the product complex of the gas-phase protolysis AlF3 + HBr → AlBrF2 + HF, singlet by ωB97X-D3(BJ) -> r_H–F (bond formed during the reaction) 0.95 Å, Mayer bond order for the hydrogen–fluorine bond established in the course of the reaction 0.89
OH-terminated α-Al2O3(0001) with 15.3 bridging OH nm⁻², band of the O-H stretch of weakly hydrogen-bonded OH bonded to two Al (3 modes per cell) at the reacting site after the step O-H* + HfI4 → O-HfI3* + HI, cell area 1.4 nm² by r2SCAN+rVV10 (remark: the product may have lower forms) -> mean internuclear distance r of the bonds taking part in the stretch 0.962 Å, Cartesian harmonic force constant k coupling the two atoms along their bond 48.4 eV/Å², hydrogen-bonded H···I separation 2.81 Å